DFT results

When niobium at the aluminum position in alpha-alumina (R$\bar{3}$c) (charge -1, spin 3/2, about C3 symmetry, nucleus: O with 3 Al at 1.79 to 1.93 Å and 1 Nb at 2.11 Å, 2.11 Å from the atom with the most spin, mean of 3 alike) is calculated with r2SCAN on HSE06 geometries (remark: in a test radical the isotropic part was over 25% off the all-electron value), the ¹⁷O isotropic hyperfine coupling constant is -3.64 MHz and the axial component of the ¹⁷O hyperfine tensor, (A∥ − A$_{iso}$)/2 is 1.62 MHz.
When indium at the hafnium position neighboring a copper interstitial in baddeleyite-type hafnium oxide (charge +1, spin 1/2, about C1 symmetry, nucleus: O with 1 Cu at 1.91 Å and 3 Hf at 2.13 to 2.20 Å, 1.91 Å from the atom with the most spin) is calculated with DD-PBE0 on HSE06 geometries, the ¹⁷O isotropic hyperfine coupling constant is -31.5 MHz, the axial component of the ¹⁷O hyperfine tensor, (A∥ − A$_{iso}$)/2 is -16.3 MHz, the nuclear quadrupole coupling constant of ¹⁷O is -3.10 MHz and the Voronoi spin population of the atom is 0.089 electrons.